1. Ge4Lu7O20Tl (Pc): r2SCAN meta-GGA mass density 7.79 g/cc, formation energy with respect to competing phases 30 meV atom⁻¹, cohesion energy 6.16 eV per atom
2. Ba13O48Ta16 (P-6m2): r2SCAN meta-GGA mass density 7.76 g/cc, formation energy with respect to competing phases 137 meV atom⁻¹, cohesion energy 6.85 eV per atom, density of states at the Fermi level 0.23 per eV per atom
3. Sc2S3 (Immm), no spin: r2SCAN meta-GGA mass density 2.86 g/cc, cohesion energy 5.57 eV per atom [expt.: Sc2S3 (Fddd): cohesive energy 5.71 eV per atom (heats of formation); Sc2S3 (orthorhombic, Fddd): density 2.91 g/cm³ (298 K)]
4. AgCuI2 (I-42d): r2SCAN meta-GGA mass density 5.67 g/cc, formation energy with respect to competing phases 16 meV atom⁻¹, cohesion energy 2.57 eV per atom
5. GdBi22Cu8ScO48 (C2): r2SCAN+U mass density 8.47 g/cc, formation energy with respect to competing phases 82 meV atom⁻¹
6. ordered Mg0.9375Zn0.0625S (P-42m): r2SCAN meta-GGA mass density 2.18 g/cc, formation energy with respect to competing phases 32 meV atom⁻¹, cohesion energy 3.93 eV per atom
7. Co2AlSi (Fm-3m): r2SCAN meta-GGA mass density 6.65 g/cc, formation energy with respect to competing phases -3 meV atom⁻¹, cohesion energy 4.95 eV per atom, density of states at the Fermi level 0.25 per eV per atom
8. BaCuFTe (P4/nmm): r2SCAN meta-GGA mass density 6.27 g/cc, formation energy with respect to competing phases -10 meV atom⁻¹, cohesion energy 4.40 eV per atom
9. Fe4Ge2ScTi (P4/mmm): r2SCAN meta-GGA mass density 6.86 g/cc, formation energy with respect to competing phases 276 meV atom⁻¹, cohesion energy 4.53 eV per atom, density of states at the Fermi level 0.49 per eV per atom
10. CaP2O6N2H6 (P-3): r2SCAN+rVV10 mass density 2.39 g/cc, formation energy with respect to competing phases 2 meV atom⁻¹, cohesion energy 4.63 eV per atom
11. Ac4FeGa3O12 (R-3c): r2SCAN+U mass density 9.12 g/cc, formation energy with respect to competing phases 4 meV atom⁻¹
12. Ag2MgHfO4 (P2/m): r2SCAN meta-GGA mass density 7.39 g/cc, formation energy with respect to competing phases 12 meV atom⁻¹, cohesion energy 5.36 eV per atom